Within r²SCAN+rVV10 shifted to the HSE06 gap, C13H15CuN3O5 in Pc is found to have a direct absorption onset at α = 1 μm⁻¹ of 3.99 eV, a calculated energy difference ΔE (absorption onset minus band gap) of 0.03 eV, a direct absorption onset at α = 10 μm⁻¹ of 5.65 eV, an absorption coefficient at 589 nm from direct transitions of 0.00 per μm and a limiting efficiency of a 0.5-micrometre-thick solar cell based on the direct absorption spectrum of 0.0 %.
Within r²SCAN shifted to the HSE06 gap, monoclinic KNd(SO4)2·H2O in P2_1/c, #14 (remark: 4f levels left out) is found to have a direct absorption onset at α = 1 μm⁻¹ of 7.84 eV, a calculated energy difference ΔE (absorption onset minus band gap) of 0.31 eV, a direct absorption onset at α = 10 μm⁻¹ of 8.02 eV, an absorption coefficient at 589 nm from direct transitions of 0.00 per μm and a limiting efficiency of a 0.5-micrometre-thick solar cell based on the direct absorption spectrum of 0.0 %.
triclinic V4O3F9 in P1, #1 was studied in r²SCAN+U shifted to the HSE06 gap, where its direct absorption onset at α = 1 μm⁻¹ equals 3.07 eV, its calculated energy difference ΔE (absorption onset minus band gap) equals 0.15 eV, its direct absorption onset at α = 10 μm⁻¹ equals 3.18 eV, its absorption coefficient at 589 nm from direct transitions equals 0.00 per μm and its limiting efficiency of a 0.5-micrometre-thick solar cell based on the direct absorption spectrum equals 3.6 %.
HgZn3(CO3)4 in R32 was studied in r²SCAN shifted to the HSE06 gap, where its direct absorption onset at α = 1 μm⁻¹ equals 4.64 eV, its calculated energy difference ΔE (absorption onset minus band gap) equals 0.66 eV, its direct absorption onset at α = 10 μm⁻¹ equals 4.96 eV, its absorption coefficient at 589 nm from direct transitions equals 0.00 per μm and its limiting efficiency of a 0.5-micrometre-thick solar cell based on the direct absorption spectrum equals 0.0 %.
Within r²SCAN shifted to the HSE06 gap, monoclinic Na2CePmS4 in P2/m, #10 (remark: 4f levels left out) is found to have a direct absorption onset at α = 1 μm⁻¹ of 2.92 eV, a calculated energy difference ΔE (absorption onset minus band gap) of 0.12 eV, a direct absorption onset at α = 10 μm⁻¹ of 5.36 eV, an absorption coefficient at 589 nm from direct transitions of 0.00 per μm and a limiting efficiency of a 0.5-micrometre-thick solar cell based on the direct absorption spectrum of 4.7 %.
triclinic Cd(H2PO3)2·H2O in P-1, #2 was studied in r²SCAN+rVV10 shifted to the HSE06 gap, where its direct absorption onset at α = 1 μm⁻¹ equals 7.19 eV, its calculated energy difference ΔE (absorption onset minus band gap) equals 0.20 eV, its direct absorption onset at α = 10 μm⁻¹ equals 7.62 eV, its absorption coefficient at 589 nm from direct transitions equals 0.00 per μm and its limiting efficiency of a 0.5-micrometre-thick solar cell based on the direct absorption spectrum equals 0.0 %.
trigonal NaLiReCl6 in P-31c, #163 was studied in r²SCAN shifted to the HSE06 gap, where its direct absorption onset at α = 1 μm⁻¹ equals 3.17 eV, its calculated energy difference ΔE (absorption onset minus band gap) equals 0.13 eV, its direct absorption onset at α = 10 μm⁻¹ equals 3.31 eV, its absorption coefficient at 589 nm from direct transitions equals 0.00 per μm and its limiting efficiency of a 0.5-micrometre-thick solar cell based on the direct absorption spectrum equals 2.2 %.
monoclinic FrCoTaO2F4 in C2, #5 was studied in r²SCAN+U shifted to the HSE06 gap, where its direct absorption onset at α = 1 μm⁻¹ equals 4.70 eV, its calculated energy difference ΔE (absorption onset minus band gap) equals 0.25 eV, its direct absorption onset at α = 10 μm⁻¹ equals 5.77 eV, its absorption coefficient at 589 nm from direct transitions equals 0.00 per μm and its limiting efficiency of a 0.5-micrometre-thick solar cell based on the direct absorption spectrum equals 0.0 %.
Within r²SCAN shifted to the HSE06 gap, trigonal Zn4V2O9 in P-3c1, #165 is found to have a direct absorption onset at α = 1 μm⁻¹ of 2.87 eV, a calculated energy difference ΔE (absorption onset minus band gap) of 0.03 eV, a direct absorption onset at α = 10 μm⁻¹ of 3.43 eV, an absorption coefficient at 589 nm from direct transitions of 0.00 per μm and a limiting efficiency of a 0.5-micrometre-thick solar cell based on the direct absorption spectrum of 5.6 %.
Within r²SCAN+rVV10 shifted to the HSE06 gap, monoclinic SrN2I2 in C2/m, #12 is found to have a direct absorption onset at α = 1 μm⁻¹ of 5.63 eV, a calculated energy difference ΔE (absorption onset minus band gap) of 0.46 eV, a direct absorption onset at α = 10 μm⁻¹ of 5.68 eV, an absorption coefficient at 589 nm from direct transitions of 0.00 per μm and a limiting efficiency of a 0.5-micrometre-thick solar cell based on the direct absorption spectrum of 0.0 %.
tetragonal Mn2CrF6 in P4_2/mnm, #136 was studied in r²SCAN+U shifted to the HSE06 gap, where its direct absorption onset at α = 1 μm⁻¹ equals 5.22 eV, its calculated energy difference ΔE (absorption onset minus band gap) equals 1.98 eV, its direct absorption onset at α = 10 μm⁻¹ equals 5.36 eV, its absorption coefficient at 589 nm from direct transitions equals 0.00 per μm and its limiting efficiency of a 0.5-micrometre-thick solar cell based on the direct absorption spectrum equals 0.2 %.
rhombohedral Na4Er3BiS8 in R-3m, #166 was studied in r²SCAN shifted to the HSE06 gap (remark: 4f levels left out), where its direct absorption onset at α = 1 μm⁻¹ equals 3.68 eV, its calculated energy difference ΔE (absorption onset minus band gap) equals 0.48 eV, its direct absorption onset at α = 10 μm⁻¹ equals 3.95 eV, its absorption coefficient at 589 nm from direct transitions equals 0.00 per μm and its limiting efficiency of a 0.5-micrometre-thick solar cell based on the direct absorption spectrum equals 0.6 %.
Within r²SCAN shifted to the HSE06 gap, monoclinic Pb2ZrTiO6 in Cm, #8 is found to have a direct absorption onset at α = 1 μm⁻¹ of 3.93 eV, a calculated energy difference ΔE (absorption onset minus band gap) of 0.04 eV, a direct absorption onset at α = 10 μm⁻¹ of 4.61 eV, an absorption coefficient at 589 nm from direct transitions of 0.00 per μm and a limiting efficiency of a 0.5-micrometre-thick solar cell based on the direct absorption spectrum of 0.1 %.
Na5FeF8 in Cmmm was studied in r²SCAN+U shifted to the HSE06 gap, where its direct absorption onset at α = 1 μm⁻¹ equals 5.97 eV, its calculated energy difference ΔE (absorption onset minus band gap) equals 0.83 eV, its direct absorption onset at α = 10 μm⁻¹ equals 6.61 eV, its absorption coefficient at 589 nm from direct transitions equals 0.00 per μm and its limiting efficiency of a 0.5-micrometre-thick solar cell based on the direct absorption spectrum equals 0.0 %.
Within r²SCAN+U+rVV10 shifted to the HSE06 gap, triclinic C8H14CoO12 in P-1, #2 is found to have a direct absorption onset at α = 1 μm⁻¹ of 3.19 eV, a calculated energy difference ΔE (absorption onset minus band gap) of 0.05 eV, a direct absorption onset at α = 10 μm⁻¹ of 4.61 eV, an absorption coefficient at 589 nm from direct transitions of 0.00 per μm and a limiting efficiency of a 0.5-micrometre-thick solar cell based on the direct absorption spectrum of 2.3 %.
trigonal LiGaHfBr6 in P-31c, #163 was studied in r²SCAN+rVV10 shifted to the HSE06 gap, where its direct absorption onset at α = 1 μm⁻¹ equals 3.19 eV, its calculated energy difference ΔE (absorption onset minus band gap) equals 0.40 eV, its direct absorption onset at α = 10 μm⁻¹ equals 3.35 eV, its absorption coefficient at 589 nm from direct transitions equals 0.00 per μm and its limiting efficiency of a 0.5-micrometre-thick solar cell based on the direct absorption spectrum equals 2.6 %.
rhombohedral BaZr4(AsO4)6 in R-3, #148 was studied in r²SCAN shifted to the HSE06 gap, where its direct absorption onset at α = 1 μm⁻¹ equals 6.50 eV, its calculated energy difference ΔE (absorption onset minus band gap) equals 0.03 eV, its direct absorption onset at α = 10 μm⁻¹ equals 6.87 eV, its absorption coefficient at 589 nm from direct transitions equals 0.00 per μm and its limiting efficiency of a 0.5-micrometre-thick solar cell based on the direct absorption spectrum equals 0.0 %.
monoclinic C4H8CuN2O6 in P2_1/c, #14 was studied in r²SCAN+rVV10 shifted to the HSE06 gap, where its direct absorption onset at α = 1 μm⁻¹ equals 4.38 eV, its calculated energy difference ΔE (absorption onset minus band gap) equals 0.06 eV, its direct absorption onset at α = 10 μm⁻¹ equals 4.88 eV, its absorption coefficient at 589 nm from direct transitions equals 0.00 per μm and its limiting efficiency of a 0.5-micrometre-thick solar cell based on the direct absorption spectrum equals 0.0 %.
triclinic TlSnHF6 in P1, #1 was studied in r²SCAN shifted to the HSE06 gap, where its direct absorption onset at α = 1 μm⁻¹ equals 5.75 eV, its calculated energy difference ΔE (absorption onset minus band gap) equals 0.25 eV, its direct absorption onset at α = 10 μm⁻¹ equals 6.01 eV, its absorption coefficient at 589 nm from direct transitions equals 0.00 per μm and its limiting efficiency of a 0.5-micrometre-thick solar cell based on the direct absorption spectrum equals 0.0 %.
monoclinic AcCrO4Cl in C2/m, #12 was studied in r²SCAN shifted to the HSE06 gap, where its direct absorption onset at α = 1 μm⁻¹ equals 3.54 eV, its calculated energy difference ΔE (absorption onset minus band gap) equals 0.48 eV, its direct absorption onset at α = 10 μm⁻¹ equals 3.76 eV, its absorption coefficient at 589 nm from direct transitions equals 0.00 per μm and its limiting efficiency of a 0.5-micrometre-thick solar cell based on the direct absorption spectrum equals 1.4 %.
Within r²SCAN+rVV10 shifted to the HSE06 gap, orthorhombic K3NbO2S2 in Fmm2, #42 is found to have a direct absorption onset at α = 1 μm⁻¹ of 4.22 eV, a calculated energy difference ΔE (absorption onset minus band gap) of 0.16 eV, a direct absorption onset at α = 10 μm⁻¹ of 4.36 eV, an absorption coefficient at 589 nm from direct transitions of 0.00 per μm and a limiting efficiency of a 0.5-micrometre-thick solar cell based on the direct absorption spectrum of 0.0 %.
monoclinic RbGaBr3 in P2_1/c, #14 was studied in r²SCAN+rVV10 shifted to the HSE06 gap, where its direct absorption onset at α = 1 μm⁻¹ equals 4.45 eV, its calculated energy difference ΔE (absorption onset minus band gap) equals 0.10 eV, its direct absorption onset at α = 10 μm⁻¹ equals 4.46 eV, its absorption coefficient at 589 nm from direct transitions equals 0.00 per μm and its limiting efficiency of a 0.5-micrometre-thick solar cell based on the direct absorption spectrum equals 0.0 %.
trigonal TlPbErCl6 in P-31c, #163 was studied in r²SCAN+rVV10 shifted to the HSE06 gap (remark: 4f levels left out), where its direct absorption onset at α = 1 μm⁻¹ equals 5.02 eV, its calculated energy difference ΔE (absorption onset minus band gap) equals 0.04 eV, its direct absorption onset at α = 10 μm⁻¹ equals 5.48 eV, its absorption coefficient at 589 nm from direct transitions equals 0.00 per μm and its limiting efficiency of a 0.5-micrometre-thick solar cell based on the direct absorption spectrum equals 0.0 %.
rhombohedral AgSb(SO4)2 in R-3, #148 was studied in r²SCAN shifted to the HSE06 gap, where its direct absorption onset at α = 1 μm⁻¹ equals 4.91 eV, its calculated energy difference ΔE (absorption onset minus band gap) equals 0.16 eV, its direct absorption onset at α = 10 μm⁻¹ equals 5.12 eV, its absorption coefficient at 589 nm from direct transitions equals 0.00 per μm and its limiting efficiency of a 0.5-micrometre-thick solar cell based on the direct absorption spectrum equals 0.0 %.
orthorhombic Rb2NaI3 in Immm, #71 was studied in r²SCAN+rVV10 shifted to the HSE06 gap, where its direct absorption onset at α = 1 μm⁻¹ equals 4.71 eV, its calculated energy difference ΔE (absorption onset minus band gap) equals 0.08 eV, its direct absorption onset at α = 10 μm⁻¹ equals 5.59 eV, its absorption coefficient at 589 nm from direct transitions equals 0.00 per μm and its limiting efficiency of a 0.5-micrometre-thick solar cell based on the direct absorption spectrum equals 0.0 %.
Within r²SCAN+U shifted to the HSE06 gap, Cs2UBr2Cl4 in I4/mmm is found to have a direct absorption onset at α = 1 μm⁻¹ of 4.25 eV, a calculated energy difference ΔE (absorption onset minus band gap) of 1.06 eV, a direct absorption onset at α = 10 μm⁻¹ of 5.56 eV, an absorption coefficient at 589 nm from direct transitions of 0.00 per μm and a limiting efficiency of a 0.5-micrometre-thick solar cell based on the direct absorption spectrum of 0.4 %.
orthorhombic RbNa2AgO2 in Pnnm, #58 was studied in r²SCAN shifted to the HSE06 gap, where its direct absorption onset at α = 1 μm⁻¹ equals 3.69 eV, its calculated energy difference ΔE (absorption onset minus band gap) equals 0.51 eV, its direct absorption onset at α = 10 μm⁻¹ equals 4.18 eV, its absorption coefficient at 589 nm from direct transitions equals 0.00 per μm and its limiting efficiency of a 0.5-micrometre-thick solar cell based on the direct absorption spectrum equals 0.7 %.
Li2CeLuF8 in I-4 was studied in r²SCAN+U shifted to the HSE06 gap, where its direct absorption onset at α = 1 μm⁻¹ equals 6.94 eV, its calculated energy difference ΔE (absorption onset minus band gap) equals 2.07 eV, its direct absorption onset at α = 10 μm⁻¹ equals 6.99 eV, its absorption coefficient at 589 nm from direct transitions equals 0.00 per μm and its limiting efficiency of a 0.5-micrometre-thick solar cell based on the direct absorption spectrum equals 0.0 %.
Within r²SCAN+rVV10 shifted to the HSE06 gap, monoclinic C4HN5 in P2_1/c, #14 is found to have a direct absorption onset at α = 1 μm⁻¹ of 5.20 eV, a calculated energy difference ΔE (absorption onset minus band gap) of 0.10 eV, a direct absorption onset at α = 10 μm⁻¹ of 5.31 eV, an absorption coefficient at 589 nm from direct transitions of 0.00 per μm and a limiting efficiency of a 0.5-micrometre-thick solar cell based on the direct absorption spectrum of 0.0 %.
monoclinic Y2ZnPtO6 in P2_1/c, #14 was studied in r²SCAN shifted to the HSE06 gap, where its direct absorption onset at α = 1 μm⁻¹ equals 3.96 eV, its calculated energy difference ΔE (absorption onset minus band gap) equals 0.42 eV, its direct absorption onset at α = 10 μm⁻¹ equals 4.32 eV, its absorption coefficient at 589 nm from direct transitions equals 0.00 per μm and its limiting efficiency of a 0.5-micrometre-thick solar cell based on the direct absorption spectrum equals 0.2 %.
MgFeInO4 in Imma was studied in r²SCAN+U shifted to the HSE06 gap, where its direct absorption onset at α = 1 μm⁻¹ equals 4.28 eV, its calculated energy difference ΔE (absorption onset minus band gap) equals 0.15 eV, its direct absorption onset at α = 10 μm⁻¹ equals 4.48 eV, its absorption coefficient at 589 nm from direct transitions equals 0.00 per μm and its limiting efficiency of a 0.5-micrometre-thick solar cell based on the direct absorption spectrum equals 0.0 %.
Tl2U2O7 in C2/m was studied in r²SCAN shifted to the HSE06 gap, where its direct absorption onset at α = 1 μm⁻¹ equals 3.44 eV, its calculated energy difference ΔE (absorption onset minus band gap) equals 0.30 eV, its direct absorption onset at α = 10 μm⁻¹ equals 3.83 eV, its absorption coefficient at 589 nm from direct transitions equals 0.00 per μm and its limiting efficiency of a 0.5-micrometre-thick solar cell based on the direct absorption spectrum equals 1.7 %.